DFT results

With MACE-MPA-0 (machine-learned potential), we obtain for MgCd2Ir9 (Imm2) a volume per atom of 15.2 Å^3/atom.
With DFT-HSE06, we obtain for CuAu-ordered Ga0.5Al0.5N (P-4m2) (at p = 10 GPa) a computed minimum vertical band gap of 4.557 eV.
With MS-PBEl, we obtain for Ta5V (Cmmm) (+2.25% biaxial strain parallel to (010), zero out-of-plane strain) a N(E) within ~0.2 eV of E_F of 1.520 states/eV per atom.
With PET-OMat-S+D3(BJ) (machine-learned potential), we obtain for In3GaAs2Sb2 (Cm) a formation enthalpy of -0.11 eV per atom.
With DFT-PBEsol, we obtain for ZnVF6 (P312) a c13 of 42.48 GPa, a c33 of 122.8 GPa, a c44 of 22.72 GPa, a highest spin moment of any atom of 0.832 μ_B, a Poisson's ratio (Voigt–Reuss–Hill average) of 0.336 and a polycrystalline P-wave velocity of 4.586 km/s.
With DFT-r2SCAN, we obtain for CaCd3ZnTe5 (R3m) a computed bandgap energy of 1.33 eV.
Calculations on ordered Ge0.75Si0.25 (C2/m) with r²SCAN+D3(BJ) yield a computed minimum vertical band gap of 0.820 eV.
With DFT-r2SCAN, we obtain for Cr3Si-type Nb3Rh a lowest zone-centre optic mode frequency (negative when imaginary) of 109.8 cm⁻¹.